Calculated properties

Compound  Symmetry  Functional  Heat of formation [eV/atom]
Hf₆Zn₂₃Si  Fm3̄m  r2SCAN  -0.26
Ta₄GeC₂As  P6̄m2  r2SCAN  -0.60
RbPTeSe₃  C2/m  r2SCAN+rVV10  -0.52
Hf₃PtAu₂Zn₃  P6̄2m  r2SCAN  -0.58